Computed values

According to DFT-PBEsol, a Bi_Ga center in β-gallium sesquioxide (octahedral Ga site, neutral charge state) has a distance from Bi to O (the nearest O) of 2.23 Å, a stretching force constant between Bi and O (the nearest O) of 7.0 eV/Å², a distance from Bi to O (the 2nd to 3rd nearest O) of 2.24 Å, a stretching force constant between Bi and O (the 2nd to 3rd nearest O) of 6.8 eV/Å², a distance from Bi to O (the 4th nearest O) of 2.32 Å and a stretching force constant between Bi and O (the 4th nearest O) of 3.8 eV/Å².